Q: What does r2SCAN give for Pt3In on AlGaAs2(110)?
A: The interface energy is -0.11 J/m².